Computed values

RPBE//rev-vdW-DF2 gives HCOOH(ads) → COOH(ads) + H(ads) on acetylacetonate-covered Rh(111) (1.3 ligands/nm²) (1.57 nm² cell, acac: acetylacetonate) an energy barrier for the surface reaction from the adsorbed initial state of 0.69 eV and a reverse activation barrier from the separately adsorbed products of 1.33 eV.

rev-vdW-DF2 gives the conversion of adsorbed CH$_3$OH to adsorbed CH$_3$O plus adsorbed hydrogen on Ir(111) covered beforehand by 1.9 hfac per nm² (1.61 nm² cell, hfac: hexafluoroacetylacetonate) (remark: this method missed its lab check on clean surfaces' barriers; the barrier may be too high, as the path starts above the reactants' lowest state) an energy barrier for the surface reaction from the adsorbed initial state of 1.03 eV and a reverse activation barrier from the separately adsorbed products of 0.69 eV.

optB88-vdW//rev-vdW-DF2 predicts that the reaction Ru(CH2CHCHCH2)(CO)3* → Ru(CH2CHCHCH)(CO)3* + H* on Ru(0001) precovered with 10.1 O per nm² (1.59 nm² cell) (remark: the same calculation in rev-vdW-DF2 missed its lab check on clean surfaces' barriers; a ligand is bound by another atom than usual) has an energy barrier for the surface reaction from the adsorbed initial state of 1.13 eV.

RPBE//rev-vdW-DF2 predicts that the dissociation of adsorbed MoOCl$_4$ into adsorbed MoCl$_4$ and O on CO-precovered Mo(321) (7.2 CO per nm²) (supercell area of 1.11 nm²) (remark: the layer rearranges into a higher form than its reference, and a lower one may exist; it may split as it lands; the saddle has no imaginary mode on a rigid slab; further bonds break past the saddle) has an energy barrier for the surface reaction from the adsorbed initial state of 0.22 eV.